Calculated properties

crystal, space group, system, theory, remark, result
Nb1 S8 Ta3, "R3m, no. 160", -, LDA, "doubtful: the cells may differ in a second way, such as a distortion that only some of them made, so their differences needn't come from the stated change", density of states within about 0.4 eV of the Fermi level 0.635 states/eV per atom
Ge3 Mg4 Sr1, "P4/mmm, no. 123", "Ba substituting for Sr, 1 in 4", optB88-vdW, -, density of states within about 0.4 eV of the Fermi level 0.154 states/eV per atom
MoVS3Se, P1, "Ta substituting for Mo (next to 4 S and 2 Se), 1 in 4", HSE06+D3(BJ), -, density of states within about 0.4 eV of the Fermi level 0.141 states/eV per atom; spin polarisation near the Fermi level -34.37 %; net spin moment of the cell 4.624 μB; largest spin moment on one atom 1.261 μB
Ca3 Mg1 Sr1, "Pm-3m, no. 221", "Y substituting for Sr, 1 in 6", GGA-PBEsol, -, density of states within about 0.4 eV of the Fermi level 1.145 states/eV per atom